compound  case  theory  remark  result
Ga vacancy point defect near the junction of GaN(0001) and Al₀.₂₅Ga₀.₇₅N lattice-coherent with it in the plane  distance 1.6 Å into the Al₀.₂₅Ga₀.₇₅N from interface 1, Ga-face GaN(0001) against Al₀.₂₅Ga₀.₇₅N, site coordinated by 4 N  hybrid DFT (HSE06)  one site in one model; a metastable level; the defect moves or rebonds away from this site; this method missed its lab check; includes rebonding  ε_vert(+3→+2) − E_VBM(GaN) 2.05 eV; E_relax after vertical transition (+3 → +2) 1.05 eV; ε_vert(+2→+3) − E_VBM(GaN) -0.11 eV; E_relax after vertical transition (+2 → +3) 1.11 eV; ΔQ between the relaxed geometries of charge states +3 and +2 4.2 amu^½ Å
vacant N site close to the coherent, pseudomorphic Al₀.₅Ga₀.₅N/GaN(0001) interface  GaN (0001) Ga-face against Al₀.₅Ga₀.₅N, interface 1, 4.2 Å into GaN, site bonded to 4 Ga  hybrid DFT (HSE06)  one site in one model; this method missed its lab check  ε_vert(+1→0) − E_VBM(GaN) 3.76 eV; E_relax after vertical transition (+1 → 0) 0.66 eV; ε_vert(0→+1) − E_VBM(GaN) 2.29 eV; E_relax after vertical transition (0 → +1) 0.82 eV; ΔQ between the relaxed geometries of charge states +1 and 0 3.2 amu^½ Å